DFT results

Calculations on the gas-phase dissociative electron attachment e⁻ + GeCl3(dmp) → GeCl2(dmp)⁻ (rearranged) + Cl (dmp: 3-dimethylaminopropyl) with r²SCAN-D4//ωB97X-D3(BJ) (remark: not checked against measurements) yield a thermochemical threshold E_th(0 K) of 1.23 eV.

Calculations on tetragonal Ta₄N₃ (I4/mmm) (atomically ordered alloy) with r2SCAN meta-GGA yield an incompressibility of 324 GPa.

With HISS, we obtain for a silicon dangling bond with three oxygen back bonds near the interface between SiO₂ and Si(001) (model 4) (3.3 Å into the amorphous SiO2 from interface 1, total charge 0, reaction: Si• + H2 → Si-H + H) (remark: one path at one site in one model; the same calculation in HSE06 missed its lab check) an E_TS − E_IS of 0.52 eV.

With r2SCAN meta-GGA, we obtain for an O atom (bonded to 2 In and 2 Zn; 3.21 Å from the defect) at an O vacancy (charge +2; the missing O was bonded to 3 In and 1 Zn; nearest metals In at 2.4 Å, In at 2.4 Å, In at 2.4 Å, Zn at 2.9 Å and In at 3.2 Å) in In-Ga-Zn oxide (amorphous, 3:1:2 metal atomic ratio) (remark: not checked against measurements; a learned potential made the glass; without the cell's charged background, about 0.2 eV higher per unit of positive charge; with the core hole its sign may differ) an initial-state O 1s binding energy relative to the average for oxygen in the defect-free film of 0.58 eV and an initial-state ΔBE(O 1s) vs. the same atom without the defect of 0.47 eV.

Calculations on indium- and tungsten-doped TiO₂ anatase (2 In and 1 W in place of titanium in 8 formula units) (energetically most favorable arrangement found, stress-free cell (P1), referred to ideal anatase axes with a ≤ b, mechanically clamped single-domain response at 0 K) with r²SCAN+rVV10 with its own Born charges and ε∞ (remark: this method missed its lab check; the cell is polar, so this may be a frozen ferroelectric's response) yield a zero-frequency relative permittivity along a of 40.5, a b-axis static dielectric constant of 78.0 and a static dielectric tensor component ε_cc of 19.9.

With LDA on r²SCAN+rVV10 geometries, we obtain for an isolated slab with 5 metal-atom layers built from bulk ferroelectric Pca21 HfO₂ in the (111) orientation (polar c axis, 4 NH substituting for O per face in a 45 Å² surface cell) (remark: not checked against measurements) a ΔE_bulk of the parent phase relative to the m-phase (P21/c) of 48.6 meV per cation.

Calculations on the Ta_Rh defect 1.2 Å below the Rh(110) surface with r²SCAN+rVV10 on rescaled rev-vdW-DF2 geometries (remark: the same calculation in rev-vdW-DF2 missed its lab check on pure metals) yield a Ta-for-Rh substitution energy vs. solid tantalum and rhodium of -2.53 eV and an energy of the impurity at this site relative to the same kind of site 5.2 Å deep (negative means more stable here) of -0.31 eV.

With ωB97M-V//ωB97X-D3(BJ), we obtain for the gas-phase dissociation SiH2(OiPr) → SiH2 + OiPr (remark: not checked against measurements) a bond dissociation energy (BDE) at 0 K of 3.64 eV.